DFT results

With r2SCAN+rVV10, we obtain for a rearranged form of hydroxylated tetragonal SrTiO3(001), SrO-ended, with OH that bridge two Sr and lattice OH, after replacing 5.0 OH per nm² by Cl (1.21 nm² cell) (remark: a rebuilt layer, which a real surface needn't reach; from a provisional projection) a mean ICOHP of the intact back bonds to O before the modification (surface Ti bonded to 1 Cl of the added atoms) of -4.83 eV and a mean ICOHP of the intact back bonds to O after the modification (surface Ti bonded to 1 Cl of the added atoms) of -5.09 eV.